First-principles data

crystal	case	functional	remark	result
SiH$_{3}$Cl adsorbate on the Si-terminated (011) surface of IrSi (axis setting b < a < c) precovered with 10.2 F atoms per nm²	A = 1.57 nm²	rev-vdW-DF2	the surface itself rearranges; the layer rearranges into a lower form than its reference; an adsorbed state may be short-lived; it may split as it lands; the layer has a lower arrangement that the search missed; the search may have missed a lower arrangement of the layer; may include a further rebuilding of the surface	minimum adsorbate–surface H–Ir distance 1.89 Å; maximum Si-H bond length within the adsorbate 1.57 Å; Si–Cl bond length in the adsorbate 2.04 Å
atomic H on mixed-terminated (Al/Ir) IrAl(110) precovered with 5.9 Al(CH$_{3}$) species per nm²	A = 1.02 nm²	rev-vdW-DF2	-	minimum adsorbate–surface H–Ir distance 1.64 Å
H adatom on the Ir(211) surface with an initial O areal density of 5.5 nm⁻²	A = 1.09 nm²	rev-vdW-DF2	-	minimum adsorbate–surface H–Ir distance 1.77 Å